amorphous InGaZnO4 quenched at 3 K/ps, Zn atom (bonded to 4 O at 1.89 to 2.06 Å) (the higher in coupling of 2 such), quenched, defect-free, sample ID 4 / HSE06 on r2SCAN geometries (remark: such values missed their lab check; a learned potential made the glass) / ⁶⁷Zn quadrupole coupling constant (C_Q): -22.3 MHz
free-standing Hf0.5Zr0.5O2 slab (parent phase: monoclinic P21/c, orientation: (011), cation layers: 16), alternating Hf/Zr atomic layers, clean surfaces / r2SCAN on r2SCAN+rVV10 geometries (remark: not checked against measurements) / surface energy per unit area (mean of both faces): 1.7 J/m2 / energy with respect to the bulk monoclinic (P21/c) phase: 244.0 meV per cation / absolute electrostatic potential energy difference between the vacuum regions on either side of the slab: 0.04 eV
wz-AlN:Ca,Si with 8.33% Ca and 8.33% Si as percentages of all cation sites, (0001) layer biaxially strained by +3%, one Al40Ca4Si4N48 quasirandom cell, no configurational averaging / r2SCAN+rVV10 / average Born dynamical charge of N transverse to the c axis: -2.58 e / mean Born dynamical charge of N along [0001] or [001] (c axis): -2.74 e
gas-phase reaction [GaH2(OiPr)]2 → 2 GaH2(OiPr) / a collision-limit estimate on ωB97M(2)//PBE0-D3(BJ) (remark: not checked against measurements) / log10 of an upper bound on the high-pressure rate constant in s⁻¹ at 200 °C: -0.9 / log10 of an upper bound on the high-pressure rate constant in s⁻¹ at 300 °C: 2.8 / log10 of an upper bound on the high-pressure rate constant in s⁻¹ at 400 °C: 5.5
hexagonal zirconium (space group P63/mmc), tantalum substitutional / PBEsol on r2SCAN geometries (remark: not checked against measurements) / dissolution energy of Ta, referenced to bulk Ta: 0.66 eV
rock salt Al0.83Sc0.17N with In on 8.33% of the cation sites, stress-free, one quasi-random Al36Sc8In4N48 cell / r2SCAN+rVV10 / ECN of Al: 5.8 / average bond distance of Al to its bonded neighbors: 2.058 Å / ECN of Sc: 5.9 / average bond distance of Sc to its bonded neighbors: 2.157 Å / ECN of In: 5.9 / average bond distance of In to its bonded neighbors: 2.196 Å
rutile SnO2 (space group P42/mnm), Al on Sn's site, charge +1, spin 1, about C1 symmetry, nucleus: Sn with 6 O at 2.06 to 2.11 Å, 3.64 Å from the atom with the most spin, mean of 2 alike / DD-PBE0 on HSE06 geometries / net spin within the atom's Voronoi cell: -0.001 electrons
the aqueous conversion of [Zn(C2H8N2)(H2O)4]²⁺ (octahedral, singlet, ligand bound by 2 amine N) to [Zn(C2H8N2)(H2O)2]²⁺ (tetrahedral, singlet, ligand bound by 2 amine N), balanced by liquid water; ligand, in any protonation state: ethylenediamine / LC-ωPBE-D3(BJ)/SMD//B3LYP-D4 with no outer waters (remark: not checked against measurements) / Gibbs energy change under standard-state conditions at 25 °C: 2.7 kJ/mol
gas-phase formation of MoClF4 and SiH2ClF from MoF5 and SiH2Cl2 via ligand exchange / ωB97X-D3(BJ) / interatomic distance R(Mo-Cl) of the newly created bond in the first product: 2.21 Å / MBO of the newly formed Mo–Cl bond in product 1: 1.17 / Hirshfeld charge of Mo in the first product: 0.98 e / newly formed Si–F bond distance in product 2: 1.59 Å / BO_Mayer(Si–F) of the new bond in product 2: 1.11 / Hirshfeld charge of the silicon atom in the second product: 0.44 e
amorphous indium gallium zinc oxide with an atomic ratio of In:Ga:Zn = 1:3:6, In atom (neighbours O at 2.04, 2.09, 2.18, 2.18 and 2.42 Å; nearest metal Ga at 3.04 Å; 5.27 Å from the defect) at an O vacancy holding one H (charge 0; as H on metal; the missing O was bonded to 2 In, 1 Ga and 1 Zn; nearest metals In at 1.9 Å, Zn at 2.0 Å, Ga at 2.6 Å, In at 2.6 Å and Zn at 3.0 Å) / r2SCAN meta-GGA (remark: not checked against measurements; a learned potential made the glass; this method's Ga and In couplings were 30 to 70% too small in two measured radicals; the isotropic part lacks core polarization; this form is never the stable one in HSE06) / A_iso(¹¹⁵In): 148 MHz / A_min(¹¹⁵In) (hyperfine principal value of smallest magnitude): 136 MHz / intermediate-magnitude principal value of the ¹¹⁵In hyperfine tensor: 138 MHz / ¹¹⁵In A-tensor principal value (largest by absolute value): 170 MHz
an N vacancy with added 2 H near the interface of SiO2 on GaN(1-100), 0.5 Å into the GaN from interface 1 / HSE06 hybrid DFT (remark: one site in one model; the defect moves or rebonds away from this site) / net spin moment of the cell at charge 0: 1 Bohr magnetons / peak single-atom spin from Hirshfeld population analysis, on Ga, in the 0 charge state: 0.53 Bohr magnetons
Ag (space group Fm-3m), jump of one solute Pd atom into a neighboring Ag vacancy, 2.9 Å jump with fractional vector 0, 0.5, 0.5 / RPBE + a wind-force scattering model (remark: the same calculation in r2SCAN missed its lab check) / K (= Z*w·ρ, j ∥ jump direction, negative along the electron flow): -106 μΩ-cm
surface reaction CH3N(CH3)CH2CN(CH2)CH3_ads → CH3N(CH3)CH2CN(CH)CH3_ads + H_ads on CoAl(110), Al/Co termination / harmonic transition-state theory on optB88-vdW//rev-vdW-DF2 (remark: the same calculation in rev-vdW-DF2 missed its lab check on barriers) / log₁₀ of the forward rate constant kf (s⁻¹) at 200 °C: 10.2 / log₁₀ of the forward rate constant kf (s⁻¹) at 300 °C: 10.7 / log₁₀ of the forward rate constant kf (s⁻¹) at 400 °C: 11.1 / base-10 logarithm of the per-site reverse rate constant in s⁻¹ at 300 °C and unit coverages: 5.9
gas-phase ion-pair formation e⁻ + TeH(OSiMe3) → Te(OSiMe3)⁺ + H⁻ + e⁻ / ωB97M-V//ωB97X-D3(BJ) (remark: not checked against measurements) / thermodynamic threshold energy at 0 K: 9.72 eV
amorphous In2O3, O atom (bonded to 4 In; 3.24 Å from the defect) at interstitial H (charge -1; as a hydroxyl; nearest metals In at 2.6 Å, In at 2.7 Å, In at 2.8 Å, In at 2.8 Å and In at 3.1 Å) / LAK on r2SCAN geometries (remark: such values missed their lab check; a learned potential made the glass; it may ionize in a larger cell; metals trap two of the electrons, and in HSE06 such forms are almost never as stable as charge +1; includes a lasting rearrangement of the glass) / ¹⁷O quadrupolar coupling constant C_Q: -1.65 MHz
(110)-oriented silicon with hydrogen surface termination outside the reaction site, gain peak (mostly the scissor of PH2 bonded to Si) in the infrared difference spectrum (after less before, reacting groups only, field normal to the surface, 20 cm-1 line width) of the step PH3(g) → PH2* + H* (at two bonded surface atoms (bare Si and bare Si)), lateral cell size 1.3 nm² / r2SCAN+rVV10 (remark: not checked against measurements; this method's intensities are noisy on Si and Ge, and weak ones by twofold or more; the product may have lower forms) / integrated absorption intensity A gained per cell, as for one IR line of equal height: 1.4 km/mol
Cl_O in amorphous In-Ga-Zn-O (In:Ga:Zn = 3:1:1), O site, d(O–Zn) = 2.00, 2.06 Å and d(O–In) = 2.12, 2.21 Å in the pristine structure / HSE06 (relaxed in HSE06) (remark: a learned potential made the glass; not checked against measurements; one site in one model) / energy change on filling the oxygen vacancy from ½Cl2 (charge 0 before and +1 after, Fermi level at the conduction band edge, negative if favourable): -2.20 eV / energy change on filling the oxygen vacancy from ½Cl2 (charge +2 before and +1 after, Fermi level at the conduction band edge, negative if favourable): -1.93 eV
uncovered MgO (100) crystal face, etch step CH2F2(g) → CH2F (on 1 Mg and 1 O) + F (on 1 Mg) (CH2F2 breaking its C-F bond), periodic slab with a lateral area of 1.41 nm² / rev-vdW-DF2//r2SCAN+rVV10 (remark: not checked against measurements) / adsorption energy ΔE_ads of the unreacted species (more negative = more strongly bound): -0.31 eV / product energy relative to the separated reactants: -0.50 eV
AlN(10-10) (clean surface), surface Al atom (bonded to 3 N, and to N of the adsorbate; 0.1 Å above the adsorbate-free surface's top heavy atom) beside the adsorbed product of the step SiMe3(NMe2) → SiMe3* + NMe2*, 1.08 nm⁻² coverage / HSE06 ΔSCF on r2SCAN+rVV10 geometries (remark: its lab check passed, but had no case like this; the product may have lower forms) / XPS chemical shift of Al 2p3/2 from the substrate component: 0.38 eV
Cu (111), bare, 1-hexyne adsorbed, lateral cell area: 0.88 nm² / transition-state theory on r2SCAN+rVV10 / Arrhenius parameter Ea of molecular desorption at 250 °C: 2.00 eV / base-10 logarithm of the Arrhenius A factor for non-dissociative desorption in s⁻¹ at 250 °C: 18.9 / log10(k_des/s⁻¹) for molecular desorption at 150 °C: -4.9 / log10(k_des/s⁻¹) for molecular desorption at 250 °C: -0.3 / log10(k_des/s⁻¹) for molecular desorption at 350 °C: 2.8 / log10(k_des/s⁻¹) for molecular desorption at 450 °C: 5.0
vapor-phase P(OH) splitting into one phosphorus atom and OH / PBE0-D3(BJ)//ωB97X-D3(BJ) (remark: not checked against measurements) / bond dissociation energy (BDE) at 0 K: 3.76 eV
cubic molybdenum (space group Im-3m), Ni solute atom at an Mo lattice site, coherent TB on (112), / PBEsol on r2SCAN geometries (remark: not checked against measurements) / E_seg at the site nearest the fault plane, negative for binding: -0.216 eV / E_seg at the most stable site near the fault, negative for binding: -0.464 eV
ligand-loss step Al(N(CH3)2)3I(ad) → Al(N(CH3)2)2I(ad) + N(CH3)2(ad) on the Al-terminated Al3Ta(110) slab / r2SCAN+rVV10//rev-vdW-DF2 (remark: this method puts whole depositions too far uphill) / ΔEr (each adsorbed species calculated separately): -1.20 eV
amorphous SiO2 with 4.1×10¹⁴ OH/cm², RuO4 adsorbed on a full inhibitor layer of trimethoxy(phenyl)silane (bound by SiPh(OMe)3 + H* → SiC8H11O2* + CH4O; 2.1 per nm²), lateral cell area: 1.45 nm² / r2SCAN+rVV10 (remark: one patch of a glass that a learned potential made; the slab has a lower form) / nearest-neighbour distance from the molecule's Ru to inhibitor O: 3.37 Å / vertical distance of the precursor's Ru above the undisturbed layer's highest heavy atom: -1.2 Å / adsorbate net charge from Bader analysis: -0.04 e